Calculated properties

Compound & Space group & Case & Method & Remark & Result & experiment \\
\hline
Hf3Mn2AlC5 & P63/mmc & - & GGA-PBE & - & highest spin magnetic moment among all atomic sites 1.290 μB & - \\
Zn5Sn & R32 & at 10 GPa & DFT-LDA & - & N(E) within ~0.2 eV of EF 0.262 states/eV per atom & - \\
Bi2InSbS6 & - & 2D slab & GGA-PBEsol & - & electron effective mass 0.20 m_e & - \\
tetragonal thorium diarsenide & - & - & PET-OMat-S (machine-learned potential) & - & bulk modulus B 90 GPa & - \\
wurtzite magnesium oxide & - & lattice parameters set to ZnO values & B3LYP & - & computed bandgap energy 5.84 eV & unstrained MgO (Fm-3m): band gap 7.8 eV (direct) \\
ordered In0.75Ga0.25S & I422 & at 0.5 GPa & GGA-PBE & doubtful: the gap is so narrow that the bands may be inverted & hole eff. mass (directional harmonic avg.) 0.460 m_e & - \\
cubic rubidium zinc fluoride & - & - & GW (G0W0 from LDA) & - & computed bandgap energy 7.59 eV & - \\
Hf2RuNi & P4/mmm & (001) in-plane biaxial strain of +1% & GGA-PBEsol & - & (001) out-of-plane strain -1.065 % & - \\